Computed values

formula	system	functional	remark	result
amorphous InZnO_x (In/Zn = 1/5)	In atom (with a share of the trapped electrons; neighbours O at 2.13, 2.17 and 2.35 Å; nearest metal Zn at 2.64 Å; 2.64 Å from the defect) at interstitial H (charge -1; as a hydroxyl; nearest metals Zn at 2.2 Å, Zn at 2.3 Å, Zn at 2.4 Å, Zn at 2.4 Å and Zn at 2.5 Å)	HSE06 on r²SCAN geometries	such values missed their lab check, which had only other elements; a learned potential made the glass; metals trap two of the electrons, and in HSE06 such forms are almost never as stable as charge +1; includes a lasting rearrangement of the glass	¹¹⁵In quadrupolar coupling constant C_Q -432 MHz; asymmetry parameter of the nuclear quadrupole interaction 0.18
amorphous multicomponent oxide with In, Ga and Zn cations in a mole ratio of 4:1:1	In atom (bonded to 6 O at 2.06 to 2.54 Å), quenched, defect-free, sample ID 5	r²SCAN with semicore states	such values missed their lab check, which had only other elements; a learned potential made the glass	¹¹⁵In quadrupolar coupling constant C_Q -202 MHz